Computed values

Q: What does LDA give for a neutral C-on-Ge antisite defect (3-fold site) in SnSi4C3Ge2 (space group Cm, no. 8) (supercell of 30 atoms)?
A: The density of states within about 0.4 eV of the Fermi energy is 0.119 states/eV per atom.

Task: estimate the PBE result for P substituting for Se in Cd2SSe (space group R3m) (1 in 7).
Answer: lattice constant a 4.258 Å, cell parameter along the c axis 21.12 Å, average distance from the impurity site to the 4 nearest atoms 2.522 Å and lattice volume change on a per-atom basis -0.945 %

Task: estimate the MACE-MPA-0+D3(BJ) (machine-learned potential) result for Ca2TiGeO6 (space group P4/mmm, no. 123).
Answer: cell volume per atom 11 Å3/atom

Q: What does PBE give for a (311) slab of AuGe2 (≈8 Å thick, Ge → Sn substitution at the outermost Ge sites)?
A: The density of states within about 0.2 eV of the Fermi energy is 0.401 states/eV per atom.

Q: What does r²SCAN give for vanadium-site Mo in ZrVF6 (space group I4/mmm, no. 139) (1/4 substitution)?
A: The total magnetic moment per cell is 1 μB and the largest single-site spin moment (m_max) is 2.182 μB.

Task: estimate the PBEsol result for the (11-20) surface of TiTaC2 (space group R-3m) (7.7 Å film).
Answer: E_surf 3.8 J/m²

Q: What does PBEsol give for Pb3Si2GeC6 (space group P31m, no. 157)?
A: The formation energy per atom is 0.9 eV/atom.

Task: estimate the PBE result for O-site N in ceria (CeO2) (25% N doping).
Answer: total magnetic moment per cell 1 μB

Task: estimate the RPBE result for CoCuSn2(10-10) (space group P-3m1, no. 164) (10.3 Å thick film) (remark: doubtful: it includes the strain energy of another functional's geometry).
Answer: E_surf 1.0 J/m²

Task: estimate the HSE06@PBE result for the neutral O self-interstitial in Y2TaNbO8 (space group C2, no. 5) (supercell of 24 atoms).
Answer: theoretical width of the largest electronic gap close to EF 5.333 eV and theoretical occupied-unoccupied gap 5.333 eV

Task: estimate the r²SCAN result for a neutral N vacancy (site 2 of 4) in In3GaN4 (space group P3m1) (32-atom cell, from the pure elements) (remark: doubtful: it includes the strain energy of another functional's geometry).
Answer: formation energy E_f 1.9 eV

Q: What does PBEsol give for the (110) surface of WMoN (space group I41md) (6.0 Å film)?
A: The density of states within about 0.2 eV of the Fermi energy is 0.808 states/eV per atom.